PBEsol on HSE06 geometries predicts that Be on C's site next to a vacancy of C in C (space group Fd-3m) (charge -3, spin 1/2, about Cs symmetry, nucleus: C with 4 C at 1.52 to 1.56 Å, 1.52 Å from the atom with the most spin, mean of 2 alike) (remark: not a gapped ground state in this method) has a ¹³C isotropic hyperfine parameter a_iso of -8.56 MHz, an axial component b of the carbon-13 hyperfine tensor (A∥ = a + 2b) of 0.65 MHz and a Voronoi atomic spin population ρ of 0.000 electrons.

DD-PBE0 on HSE06 geometries gives Cr replacing Si (Cr_Si) in 3C-SiC (3C polytype, charge +1, spin 1/2, about D2d symmetry, nucleus: C with 4 Si at 1.88 to 1.90 Å, 4.74 Å from the atom with the most spin, mean of 4 alike) a ¹³C isotropic hyperfine parameter a_iso of -0.89 MHz, an axial component b of the carbon-13 hyperfine tensor (A∥ = a + 2b) of -0.41 MHz and a Voronoi atomic spin population ρ of -0.006 electrons.